1. Rb2AuTl (I4/mmm): r2SCAN, for the best-conducting or the mean polarisation (remark: above a zero of ε1 at 0.84 eV that is too damped to count) lowest plasmon energy ħω_p (highest-conductivity or averaged polarization) 1.81 eV
2. Li5Pt3Sb3 (R3m): r2SCAN, for the best-conducting or the mean polarisation (remark: above a zero of ε1 at 2.81 eV that is too damped to count) lowest plasmon energy ħω_p (highest-conductivity or averaged polarization) 15.40 eV
3. Li11Cu7Sb2 (P-3m1): r2SCAN, for the best-conducting or the mean polarisation (remark: above a zero of ε1 at 1.79 eV that is too damped to count) lowest plasmon energy ħω_p (highest-conductivity or averaged polarization) 11.09 eV
4. Hf2CN (R-3m): r2SCAN, for the best-conducting or the mean polarisation (remark: above a zero of ε1 at 2.31 eV that is too damped to count) lowest plasmon energy ħω_p (highest-conductivity or averaged polarization) 22.17 eV
5. rocksalt ZrN: r2SCAN+rVV10, for the best-conducting or the mean polarisation lowest plasmon energy ħω_p (highest-conductivity or averaged polarization) 3.25 eV
6. ThCoB (P4/nmm): r2SCAN, for the best-conducting or the mean polarisation (remark: above a zero of ε1 at 3.07 eV that is too damped to count) lowest plasmon energy ħω_p (highest-conductivity or averaged polarization) 14.16 eV
7. YPb3 (Pm-3m): r2SCAN, for the best-conducting or the mean polarisation lowest plasmon energy ħω_p (highest-conductivity or averaged polarization) 13.05 eV
8. NiPS (P213): r2SCAN, for the best-conducting or the mean polarisation lowest plasmon energy ħω_p (highest-conductivity or averaged polarization) 22.15 eV
9. Pt3Ga5Si (P3m1): r2SCAN, for the best-conducting or the mean polarisation (remark: above a zero of ε1 at 2.71 eV that is too damped to count) lowest plasmon energy ħω_p (highest-conductivity or averaged polarization) 16.31 eV
10. YBH (Cmcm): r2SCAN+rVV10, for the best-conducting or the mean polarisation (remark: above a zero of ε1 at 2.20 eV that is too damped to count) lowest plasmon energy ħω_p (highest-conductivity or averaged polarization) 16.88 eV
11. Ba2BiSb2 (Immm), wavelength: 1550, thickness: 10: PBEsol, for the best-conducting or the mean polarisation (remark: above a zero of ε1 at 0.99 eV that is too damped to count) lowest plasmon energy ħω_p (highest-conductivity or averaged polarization) 10.11 eV
12. Sr3In2 (I4/mmm): r2SCAN, for the best-conducting or the mean polarisation lowest plasmon energy ħω_p (highest-conductivity or averaged polarization) 9.58 eV
13. PbThTe (I4/mmm), wavelength: 1550, thickness: 10: r2SCAN+rVV10, for the best-conducting or the mean polarisation (remark: above a zero of ε1 at 1.44 eV that is too damped to count) lowest plasmon energy ħω_p (highest-conductivity or averaged polarization) 15.47 eV
14. YPtGe (Pnma): r2SCAN, for the best-conducting or the mean polarisation lowest plasmon energy ħω_p (highest-conductivity or averaged polarization) 15.94 eV
15. In4SiP (P-3m1), wavelength: 532, thickness: 10: PBEsol, for the best-conducting or the mean polarisation lowest plasmon energy ħω_p (highest-conductivity or averaged polarization) 12.41 eV
16. CaPdIn (Pnma): r2SCAN, for the best-conducting or the mean polarisation lowest plasmon energy ħω_p (highest-conductivity or averaged polarization) 10.87 eV
17. NiCu4Zn (Cmmm): r2SCAN, for the best-conducting or the mean polarisation (remark: above a zero of ε1 at 4.68 eV that is too damped to count) lowest plasmon energy ħω_p (highest-conductivity or averaged polarization) 10.67 eV
18. SrTe3 (Cmcm): r2SCAN+rVV10, for the best-conducting or the mean polarisation lowest plasmon energy ħω_p (highest-conductivity or averaged polarization) 3.64 eV
19. In3TaF6 (P-1), wavelength: 633, thickness: 10: r2SCAN, for the best-conducting or the mean polarisation lowest plasmon energy ħω_p (highest-conductivity or averaged polarization) 4.19 eV
20. LiAg2Ge (Fm-3m): r2SCAN, for the best-conducting or the mean polarisation lowest plasmon energy ħω_p (highest-conductivity or averaged polarization) 2.05 eV
21. TlLu2Te6 (I4/mmm): r2SCAN, for the best-conducting or the mean polarisation lowest plasmon energy ħω_p (highest-conductivity or averaged polarization) 16.67 eV
22. CsCl-type CaCd, wavelength: 250, thickness: 10: PBE, for the best-conducting or the mean polarisation lowest plasmon energy ħω_p (highest-conductivity or averaged polarization) 8.16 eV
23. Sr2Mg14Cd3 (R-3m): r2SCAN, for the best-conducting or the mean polarisation lowest plasmon energy ħω_p (highest-conductivity or averaged polarization) 10.11 eV
24. Ba2Sr2Hg (I4/mmm), wavelength: 555, thickness: 10: PBEsol, for the best-conducting or the mean polarisation lowest plasmon energy ħω_p (highest-conductivity or averaged polarization) 4.38 eV